r2SCAN+U+rVV10 run on VMoO5 (space group P4/n) (remark: without scattering by spins) finished: lattice thermal conductivity along the a axis at 300 K from the Boltzmann transport equation with r2SCAN+U = 7.17 W m⁻¹ K⁻¹, lattice thermal conductivity along the b axis at 300 K (BTE, r2SCAN+U) = 7.17 W m⁻¹ K⁻¹, r²SCAN+U Boltzmann transport lattice thermal conductivity κ_lat along [001] at 300 K = 2.93 W m⁻¹ K⁻¹, average lattice thermal conductivity of the isotopically pure crystal at 300 K (BTE, r2SCAN+U) = 5.81 W m⁻¹ K⁻¹, largest principal value of the r2SCAN+U+vdW lattice thermal conductivity tensor at 300 K = 7.17 W m⁻¹ K⁻¹
r2SCAN+U run on Ba4CaMn2MoO12 (space group No. 160) (remark: without scattering by spins) finished: lattice thermal conductivity along the a axis at 300 K from the Boltzmann transport equation with r2SCAN+U = 1.20 W m⁻¹ K⁻¹, lattice thermal conductivity along the b axis at 300 K (BTE, r2SCAN+U) = 1.20 W m⁻¹ K⁻¹, r²SCAN+U Boltzmann transport lattice thermal conductivity κ_lat along [001] at 300 K = 1.23 W m⁻¹ K⁻¹, largest eigenvalue of κ_lat (r2SCAN+U, phonon BTE, T = 300 K) = 1.23 W m⁻¹ K⁻¹, average lattice thermal conductivity of the isotopically pure crystal at 300 K (BTE, r2SCAN+U) = 1.22 W m⁻¹ K⁻¹
r2SCAN+U run on LiNbO3-type FeO3Sc (remark: without scattering by spins) finished: lattice thermal conductivity along the a axis at 300 K from the Boltzmann transport equation with r2SCAN+U = 12.26 W m⁻¹ K⁻¹, lattice thermal conductivity along the b axis at 300 K (BTE, r2SCAN+U) = 12.26 W m⁻¹ K⁻¹, r²SCAN+U Boltzmann transport lattice thermal conductivity κ_lat along [001] at 300 K = 12.10 W m⁻¹ K⁻¹, largest eigenvalue of κ_lat (r2SCAN+U, phonon BTE, T = 300 K) = 12.26 W m⁻¹ K⁻¹, average lattice thermal conductivity of the isotopically pure crystal at 300 K (BTE, r2SCAN+U) = 12.22 W m⁻¹ K⁻¹
r2SCAN+U+rVV10 run on Cl6HfV (space group No. 163) (remark: without scattering by spins) finished: lattice thermal conductivity along the a axis at 300 K from the Boltzmann transport equation with r2SCAN+U = 3.06 W m⁻¹ K⁻¹, lattice thermal conductivity along the b axis at 300 K (BTE, r2SCAN+U) = 3.06 W m⁻¹ K⁻¹, r²SCAN+U Boltzmann transport lattice thermal conductivity κ_lat along [001] at 300 K = 0.75 W m⁻¹ K⁻¹, average lattice thermal conductivity of the isotopically pure crystal at 300 K (BTE, r2SCAN+U) = 2.31 W m⁻¹ K⁻¹, largest principal value of the r2SCAN+U+vdW lattice thermal conductivity tensor at 300 K = 3.06 W m⁻¹ K⁻¹
r2SCAN+U+rVV10 run on O6Sn2Ti (space group No. 136) finished: lattice thermal conductivity along the a axis at 300 K from the Boltzmann transport equation with r2SCAN+U = 20.81 W m⁻¹ K⁻¹, lattice thermal conductivity along the b axis at 300 K (BTE, r2SCAN+U) = 20.81 W m⁻¹ K⁻¹, r²SCAN+U Boltzmann transport lattice thermal conductivity κ_lat along [001] at 300 K = 24.90 W m⁻¹ K⁻¹, r2SCAN+U BTE 4ph share of heat-carrying phonon scattering at T = 300 K = 3.4 %, phonon mean free path at 50% cumulative lattice thermal conductivity at 300 K (BTE, r2SCAN+U) = 73.5 nm, average lattice thermal conductivity of the isotopically pure crystal at 300 K (BTE, r2SCAN+U) = 22.80 W m⁻¹ K⁻¹
r2SCAN+U run on NiO3Ta (space group No. 2) (remark: without scattering by spins) finished: lattice thermal conductivity along the a axis at 300 K from the Boltzmann transport equation with r2SCAN+U = 9.28 W m⁻¹ K⁻¹, lattice thermal conductivity along the b axis at 300 K (BTE, r2SCAN+U) = 8.79 W m⁻¹ K⁻¹, r²SCAN+U Boltzmann transport lattice thermal conductivity κ_lat along [001] at 300 K = 8.90 W m⁻¹ K⁻¹, largest eigenvalue of κ_lat (r2SCAN+U, phonon BTE, T = 300 K) = 9.89 W m⁻¹ K⁻¹, average lattice thermal conductivity of the isotopically pure crystal at 300 K (BTE, r2SCAN+U) = 9.02 W m⁻¹ K⁻¹
r2SCAN+U run on B6Ba6MnO18Y (space group No. 2) (remark: without scattering by spins) finished: lattice thermal conductivity along the a axis at 300 K from the Boltzmann transport equation with r2SCAN+U = 2.14 W m⁻¹ K⁻¹, lattice thermal conductivity along the b axis at 300 K (BTE, r2SCAN+U) = 2.20 W m⁻¹ K⁻¹, r²SCAN+U Boltzmann transport lattice thermal conductivity κ_lat along [001] at 300 K = 2.13 W m⁻¹ K⁻¹, largest eigenvalue of κ_lat (r2SCAN+U, phonon BTE, T = 300 K) = 2.41 W m⁻¹ K⁻¹, average lattice thermal conductivity of the isotopically pure crystal at 300 K (BTE, r2SCAN+U) = 2.22 W m⁻¹ K⁻¹
r2SCAN+U run on NiO4W (space group No. 13) (remark: without scattering by spins) finished: lattice thermal conductivity along the a axis at 300 K from the Boltzmann transport equation with r2SCAN+U = 8.42 W m⁻¹ K⁻¹, lattice thermal conductivity along the b axis at 300 K (BTE, r2SCAN+U) = 6.89 W m⁻¹ K⁻¹, r²SCAN+U Boltzmann transport lattice thermal conductivity κ_lat along [001] at 300 K = 12.35 W m⁻¹ K⁻¹, largest eigenvalue of κ_lat (r2SCAN+U, phonon BTE, T = 300 K) = 12.35 W m⁻¹ K⁻¹, average lattice thermal conductivity of the isotopically pure crystal at 300 K (BTE, r2SCAN+U) = 9.30 W m⁻¹ K⁻¹
r2SCAN+U run on Ba2NiUO6 (space group Fm-3m) (remark: without scattering by spins) finished: lattice thermal conductivity along the a axis at 300 K from the Boltzmann transport equation with r2SCAN+U = 4.58 W m⁻¹ K⁻¹, lattice thermal conductivity along the b axis at 300 K (BTE, r2SCAN+U) = 4.58 W m⁻¹ K⁻¹, r²SCAN+U Boltzmann transport lattice thermal conductivity κ_lat along [001] at 300 K = 4.58 W m⁻¹ K⁻¹, largest eigenvalue of κ_lat (r2SCAN+U, phonon BTE, T = 300 K) = 4.58 W m⁻¹ K⁻¹, average lattice thermal conductivity of the isotopically pure crystal at 300 K (BTE, r2SCAN+U) = 4.59 W m⁻¹ K⁻¹
r2SCAN+U run on CsF6MgV (space group No. 74) (remark: without scattering by spins) finished: lattice thermal conductivity along the a axis at 300 K from the Boltzmann transport equation with r2SCAN+U = 1.89 W m⁻¹ K⁻¹, lattice thermal conductivity along the b axis at 300 K (BTE, r2SCAN+U) = 1.62 W m⁻¹ K⁻¹, r²SCAN+U Boltzmann transport lattice thermal conductivity κ_lat along [001] at 300 K = 1.45 W m⁻¹ K⁻¹, largest eigenvalue of κ_lat (r2SCAN+U, phonon BTE, T = 300 K) = 1.89 W m⁻¹ K⁻¹, average lattice thermal conductivity of the isotopically pure crystal at 300 K (BTE, r2SCAN+U) = 1.66 W m⁻¹ K⁻¹
r2SCAN+U run on ZrVO3 (space group R3c) (remark: without scattering by spins) finished: lattice thermal conductivity along the a axis at 300 K from the Boltzmann transport equation with r2SCAN+U = 14.76 W m⁻¹ K⁻¹, lattice thermal conductivity along the b axis at 300 K (BTE, r2SCAN+U) = 14.76 W m⁻¹ K⁻¹, r²SCAN+U Boltzmann transport lattice thermal conductivity κ_lat along [001] at 300 K = 19.69 W m⁻¹ K⁻¹, largest eigenvalue of κ_lat (r2SCAN+U, phonon BTE, T = 300 K) = 19.69 W m⁻¹ K⁻¹, average lattice thermal conductivity of the isotopically pure crystal at 300 K (BTE, r2SCAN+U) = 16.60 W m⁻¹ K⁻¹
r2SCAN+U run on AuO4V (space group No. 2) finished: lattice thermal conductivity along the a axis at 300 K from the Boltzmann transport equation with r2SCAN+U = 8.13 W m⁻¹ K⁻¹, lattice thermal conductivity along the b axis at 300 K (BTE, r2SCAN+U) = 9.76 W m⁻¹ K⁻¹, r²SCAN+U Boltzmann transport lattice thermal conductivity κ_lat along [001] at 300 K = 8.65 W m⁻¹ K⁻¹, largest eigenvalue of κ_lat (r2SCAN+U, phonon BTE, T = 300 K) = 13.09 W m⁻¹ K⁻¹, phonon mean free path at 50% cumulative lattice thermal conductivity at 300 K (BTE, r2SCAN+U) = 64.1 nm, average lattice thermal conductivity of the isotopically pure crystal at 300 K (BTE, r2SCAN+U) = 9.70 W m⁻¹ K⁻¹
r2SCAN+U run on GeNi4O8Ti (space group No. 216) (remark: without scattering by spins) finished: lattice thermal conductivity along the a axis at 300 K from the Boltzmann transport equation with r2SCAN+U = 26.38 W m⁻¹ K⁻¹, lattice thermal conductivity along the b axis at 300 K (BTE, r2SCAN+U) = 26.38 W m⁻¹ K⁻¹, r²SCAN+U Boltzmann transport lattice thermal conductivity κ_lat along [001] at 300 K = 26.38 W m⁻¹ K⁻¹, largest eigenvalue of κ_lat (r2SCAN+U, phonon BTE, T = 300 K) = 26.38 W m⁻¹ K⁻¹, average lattice thermal conductivity of the isotopically pure crystal at 300 K (BTE, r2SCAN+U) = 26.96 W m⁻¹ K⁻¹
r2SCAN+U run on perovskite CrO3Sm (remark: without scattering by spins) finished: lattice thermal conductivity along the a axis at 300 K from the Boltzmann transport equation with r2SCAN+U = 8.63 W m⁻¹ K⁻¹, lattice thermal conductivity along the b axis at 300 K (BTE, r2SCAN+U) = 9.78 W m⁻¹ K⁻¹, r²SCAN+U Boltzmann transport lattice thermal conductivity κ_lat along [001] at 300 K = 9.75 W m⁻¹ K⁻¹, largest eigenvalue of κ_lat (r2SCAN+U, phonon BTE, T = 300 K) = 9.78 W m⁻¹ K⁻¹, average lattice thermal conductivity of the isotopically pure crystal at 300 K (BTE, r2SCAN+U) = 9.57 W m⁻¹ K⁻¹
r2SCAN+U run on Mg3NiO4 (space group No. 221) (remark: without scattering by spins) finished: lattice thermal conductivity along the a axis at 300 K from the Boltzmann transport equation with r2SCAN+U = 38.11 W m⁻¹ K⁻¹, lattice thermal conductivity along the b axis at 300 K (BTE, r2SCAN+U) = 38.11 W m⁻¹ K⁻¹, r²SCAN+U Boltzmann transport lattice thermal conductivity κ_lat along [001] at 300 K = 38.11 W m⁻¹ K⁻¹, largest eigenvalue of κ_lat (r2SCAN+U, phonon BTE, T = 300 K) = 38.11 W m⁻¹ K⁻¹, average lattice thermal conductivity of the isotopically pure crystal at 300 K (BTE, r2SCAN+U) = 40.18 W m⁻¹ K⁻¹
r2SCAN+U run on F7LiO5V4 (space group No. 1) (remark: without scattering by spins) finished: lattice thermal conductivity along the a axis at 300 K from the Boltzmann transport equation with r2SCAN+U = 4.16 W m⁻¹ K⁻¹, lattice thermal conductivity along the b axis at 300 K (BTE, r2SCAN+U) = 4.89 W m⁻¹ K⁻¹, r²SCAN+U Boltzmann transport lattice thermal conductivity κ_lat along [001] at 300 K = 3.90 W m⁻¹ K⁻¹, largest eigenvalue of κ_lat (r2SCAN+U, phonon BTE, T = 300 K) = 4.99 W m⁻¹ K⁻¹, average lattice thermal conductivity of the isotopically pure crystal at 300 K (BTE, r2SCAN+U) = 4.31 W m⁻¹ K⁻¹
r2SCAN+U run on MnO6Ti2Zn (space group No. 146) (remark: without scattering by spins) finished: lattice thermal conductivity along the a axis at 300 K from the Boltzmann transport equation with r2SCAN+U = 6.32 W m⁻¹ K⁻¹, lattice thermal conductivity along the b axis at 300 K (BTE, r2SCAN+U) = 6.32 W m⁻¹ K⁻¹, r²SCAN+U Boltzmann transport lattice thermal conductivity κ_lat along [001] at 300 K = 5.16 W m⁻¹ K⁻¹, largest eigenvalue of κ_lat (r2SCAN+U, phonon BTE, T = 300 K) = 6.32 W m⁻¹ K⁻¹, average lattice thermal conductivity of the isotopically pure crystal at 300 K (BTE, r2SCAN+U) = 5.97 W m⁻¹ K⁻¹
r2SCAN+U run on BaCr2O4 (space group No. 59) (remark: without scattering by spins) finished: lattice thermal conductivity along the a axis at 300 K from the Boltzmann transport equation with r2SCAN+U = 18.46 W m⁻¹ K⁻¹, lattice thermal conductivity along the b axis at 300 K (BTE, r2SCAN+U) = 7.79 W m⁻¹ K⁻¹, r²SCAN+U Boltzmann transport lattice thermal conductivity κ_lat along [001] at 300 K = 19.96 W m⁻¹ K⁻¹, largest eigenvalue of κ_lat (r2SCAN+U, phonon BTE, T = 300 K) = 19.96 W m⁻¹ K⁻¹, average lattice thermal conductivity of the isotopically pure crystal at 300 K (BTE, r2SCAN+U) = 15.78 W m⁻¹ K⁻¹
r2SCAN+U run on Li2NiO3 (space group No. 12) finished: lattice thermal conductivity along the a axis at 300 K from the Boltzmann transport equation with r2SCAN+U = 14.72 W m⁻¹ K⁻¹, lattice thermal conductivity along the b axis at 300 K (BTE, r2SCAN+U) = 13.57 W m⁻¹ K⁻¹, r²SCAN+U Boltzmann transport lattice thermal conductivity κ_lat along [001] at 300 K = 8.19 W m⁻¹ K⁻¹, largest eigenvalue of κ_lat (r2SCAN+U, phonon BTE, T = 300 K) = 14.72 W m⁻¹ K⁻¹, phonon mean free path at 50% cumulative lattice thermal conductivity at 300 K (BTE, r2SCAN+U) = 24.2 nm, average lattice thermal conductivity of the isotopically pure crystal at 300 K (BTE, r2SCAN+U) = 12.14 W m⁻¹ K⁻¹
r2SCAN+U run on ScCrAsO6 (space group Cc) (remark: without scattering by spins) finished: lattice thermal conductivity along the a axis at 300 K from the Boltzmann transport equation with r2SCAN+U = 12.36 W m⁻¹ K⁻¹, lattice thermal conductivity along the b axis at 300 K (BTE, r2SCAN+U) = 11.89 W m⁻¹ K⁻¹, r²SCAN+U Boltzmann transport lattice thermal conductivity κ_lat along [001] at 300 K = 7.98 W m⁻¹ K⁻¹, largest eigenvalue of κ_lat (r2SCAN+U, phonon BTE, T = 300 K) = 12.38 W m⁻¹ K⁻¹, average lattice thermal conductivity of the isotopically pure crystal at 300 K (BTE, r2SCAN+U) = 10.76 W m⁻¹ K⁻¹
r2SCAN+U run on orthorhombic BiMnO3 (remark: without scattering by spins) finished: lattice thermal conductivity along the a axis at 300 K from the Boltzmann transport equation with r2SCAN+U = 1.87 W m⁻¹ K⁻¹, lattice thermal conductivity along the b axis at 300 K (BTE, r2SCAN+U) = 2.56 W m⁻¹ K⁻¹, r²SCAN+U Boltzmann transport lattice thermal conductivity κ_lat along [001] at 300 K = 1.59 W m⁻¹ K⁻¹, largest eigenvalue of κ_lat (r2SCAN+U, phonon BTE, T = 300 K) = 2.56 W m⁻¹ K⁻¹, average lattice thermal conductivity of the isotopically pure crystal at 300 K (BTE, r2SCAN+U) = 2.01 W m⁻¹ K⁻¹
r2SCAN+U run on Mg4O5V (space group No. 87) (remark: without scattering by spins) finished: lattice thermal conductivity along the a axis at 300 K from the Boltzmann transport equation with r2SCAN+U = 33.13 W m⁻¹ K⁻¹, lattice thermal conductivity along the b axis at 300 K (BTE, r2SCAN+U) = 33.13 W m⁻¹ K⁻¹, r²SCAN+U Boltzmann transport lattice thermal conductivity κ_lat along [001] at 300 K = 34.48 W m⁻¹ K⁻¹, largest eigenvalue of κ_lat (r2SCAN+U, phonon BTE, T = 300 K) = 34.48 W m⁻¹ K⁻¹, average lattice thermal conductivity of the isotopically pure crystal at 300 K (BTE, r2SCAN+U) = 35.34 W m⁻¹ K⁻¹
r2SCAN+U run on tetragonal O3PbTi finished: lattice thermal conductivity along the a axis at 300 K from the Boltzmann transport equation with r2SCAN+U = 6.76 W m⁻¹ K⁻¹, lattice thermal conductivity along the b axis at 300 K (BTE, r2SCAN+U) = 6.76 W m⁻¹ K⁻¹, r²SCAN+U Boltzmann transport lattice thermal conductivity κ_lat along [001] at 300 K = 3.81 W m⁻¹ K⁻¹, largest eigenvalue of κ_lat (r2SCAN+U, phonon BTE, T = 300 K) = 6.76 W m⁻¹ K⁻¹, phonon mean free path at 50% cumulative lattice thermal conductivity at 300 K (BTE, r2SCAN+U) = 24.9 nm, average lattice thermal conductivity of the isotopically pure crystal at 300 K (BTE, r2SCAN+U) = 5.79 W m⁻¹ K⁻¹ [measured: thermal conductivity = 2 W/(m K) (single crystal)]
r2SCAN+U run on O4TaV (space group No. 109) (remark: without scattering by spins) finished: lattice thermal conductivity along the a axis at 300 K from the Boltzmann transport equation with r2SCAN+U = 11.53 W m⁻¹ K⁻¹, lattice thermal conductivity along the b axis at 300 K (BTE, r2SCAN+U) = 11.53 W m⁻¹ K⁻¹, r²SCAN+U Boltzmann transport lattice thermal conductivity κ_lat along [001] at 300 K = 10.98 W m⁻¹ K⁻¹, largest eigenvalue of κ_lat (r2SCAN+U, phonon BTE, T = 300 K) = 11.53 W m⁻¹ K⁻¹, average lattice thermal conductivity of the isotopically pure crystal at 300 K (BTE, r2SCAN+U) = 11.35 W m⁻¹ K⁻¹